DFT results

[DFT-PBEsol] CuN2Sb (I-42d): lowest optical phonon at the zone centre (negative if imaginary) = 74.39 cm⁻¹